Computed values

tetragonal Nb₃Si(100) on an orthorhombic AlGaN₂(100) [wurtzite (11-20)] substrate
functional: r²SCAN+rVV10
shortest distance across: 1.99 Å
interface dipole: -0.94 eV